compound & symmetry & method & incompressibility [GPa] \\
\hline
TaRhGa & P-62m & r2SCAN & 219 \\
RhPt3 & I4/mmm & r2SCAN & 253 \\